KH2PO3Te in Cm, No. 8; r²SCAN (remark: doubtful: it includes the strain energy of another functional's geometry); formation energy from the elements -1.4 eV per atom